First-principles data

According to PBEsol+DMFT, InCoTiHf [P4mm] (-2% [110] uniaxial strain) has a largest lasting moment of a d shell in the paramagnet of 0.468 μB, a largest instantaneous moment of a d shell of 1.655 μB and a mass enhancement of the quasiparticles of 1.415.
At the PBEsol+DMFT level, NbCo2Ge [Fm-3m] shows a largest lasting moment of a d shell in the paramagnet of 0.534 μB, a largest instantaneous moment of a d shell of 1.680 μB and a mass enhancement of the quasiparticles of 1.817.
According to PBEsol+DMFT, Ti6O [P-31c] (+2% biaxial strain parallel to (0001), zero out-of-plane strain) has a largest lasting moment of a d shell in the paramagnet of 0.106 μB, a largest instantaneous moment of a d shell of 1.653 μB and a mass enhancement of the quasiparticles of 1.248.
At the PBEsol+DMFT level, TiSeO [P3_1] (lattice parameters set to GeSeO values) shows a largest lasting moment of a d shell in the paramagnet of 0.036 μB and a largest instantaneous moment of a d shell of 1.325 μB.
According to PBEsol+DMFT, Rh4TiMg3 [P4/mmm] has a largest lasting moment of a d shell in the paramagnet of 0.053 μB, a largest instantaneous moment of a d shell of 1.543 μB and a mass enhancement of the quasiparticles of 1.111.
At the PBEsol+DMFT level, TiSn2Se6 [R-3] (on the lattice of TiSn2S6) shows a largest lasting moment of a d shell in the paramagnet of 0.084 μB, a largest instantaneous moment of a d shell of 1.442 μB and a mass enhancement of the quasiparticles of 1.056.
At the PBEsol+DMFT level, yttrium ruthenate [Fd-3m] shows a largest lasting moment of a d shell in the paramagnet of 1.684 μB and a largest instantaneous moment of a d shell of 2.080 μB.
At the PBEsol+DMFT level, ZnIr4Co [P4/mmm] shows a largest lasting moment of a d shell in the paramagnet of 0.640 μB, a largest instantaneous moment of a d shell of 1.581 μB and a mass enhancement of the quasiparticles of 1.410.
At the PBEsol+DMFT level, Nb2CaKO6 [Cmmm] (under +1.5% shear between [010] and [001]) shows a largest lasting moment of a d shell in the paramagnet of 0.101 μB, a largest instantaneous moment of a d shell of 1.420 μB and a mass enhancement of the quasiparticles of 1.133.
At the PBEsol+DMFT level, CoAg2Cu2 [I4/mmm] (-1% biaxial strain in the (001) plane) shows a largest lasting moment of a d shell in the paramagnet of 1.372 μB, a largest instantaneous moment of a d shell of 1.740 μB and a mass enhancement of the quasiparticles of 5.028.
According to PBEsol+DMFT, Ir6PtNi [P4/nmm] has a largest lasting moment of a d shell in the paramagnet of 0.222 μB, a largest instantaneous moment of a d shell of 1.077 μB and a mass enhancement of the quasiparticles of 1.124.
According to PBEsol+DMFT, CuNb3 [Cmmm] has a largest lasting moment of a d shell in the paramagnet of 0.115 μB, a largest instantaneous moment of a d shell of 1.750 μB and a mass enhancement of the quasiparticles of 1.107.
According to PBEsol+DMFT, Pt3Nb2S6Se4 [P3m1] has a largest lasting moment of a d shell in the paramagnet of 0.256 μB, a largest instantaneous moment of a d shell of 1.709 μB and a mass enhancement of the quasiparticles of 1.156.
At the PBEsol+DMFT level, CoRu3NbTi3 [Amm2] shows a largest lasting moment of a d shell in the paramagnet of 0.807 μB, a largest instantaneous moment of a d shell of 1.728 μB and a mass enhancement of the quasiparticles of 1.734.
At the PBEsol+DMFT level, NiZrGe [Pnma] (+2% [100] uniaxial strain) shows a largest lasting moment of a d shell in the paramagnet of 0.049 μB, a largest instantaneous moment of a d shell of 1.014 μB and a mass enhancement of the quasiparticles of 1.168.
At the PBEsol+DMFT level, Mo3VS7Se [Cm] (lattice parameters set to TaMo3S7Se values) shows a largest lasting moment of a d shell in the paramagnet of 0.273 μB, a largest instantaneous moment of a d shell of 1.797 μB and a mass enhancement of the quasiparticles of 1.209.